Computed values

r²SCAN+U gives CrBaAsO₆ (P312, trigonal) a mean vibrational wavenumber of the Ba sublattice of 90 cm⁻¹, a mean vibrational wavenumber of the Cr sublattice of 359 cm⁻¹, a mean vibrational wavenumber of the As sublattice of 288 cm⁻¹ and a mean vibrational wavenumber of the O sublattice of 462 cm⁻¹.